Formula & Space group & Method & Average volume per atom [Å³/atom] \\
\hline
Y$_2$W$_3$Si$_4$ & P2$_1$/c & GGA-PBE & 16.8 \\
LiPtZn2 & Fm-3m & r²SCAN & 13.7 \\
Ti$_5$SiSb$_2$ & I4/mcm & GGA-PBE & 17.4 \\
Ca$_6$Ni$_{23}$ & Fm$\bar{3}$m & r²SCAN & 13.9 \\